clean GaN(10$\bar{1}$0), Cl atom (bonded to Ta, and to Ga of the surface; one of 4 alike) of intact adsorbed TaCl5, coverage 1.01 × 10¹⁴ cm⁻² by HSE06 ΔSCF on r2SCAN+rVV10 geometries (remark: its lab check passed, but had no case like this; partly dissociated, with a bond stretched by over 18%) -> binding energy E$_{b}$ of the chlorine 2p3/2 level with respect to the vacuum level of the surface without adsorbates (calibrated to one measured line) 204.04 eV
gas-phase reaction MoCl$_{3}$F$_{2}$ + HF → MoCl$_{2}$F$_{3}$ + HCl by ωB97X-D3(BJ) -> d(Mo-Cl) for the reacting bond of reactant 1 2.21 Å, Mo–Cl Mayer bond order in the first reactant (reacting bond) 1.21, first reactant's Hirshfeld charge on molybdenum 0.84 e, r(H-F) for the reacting bond of reactant 2 0.93 Å, Mayer bond index for the H-F bond that reacts in the second reactant 0.97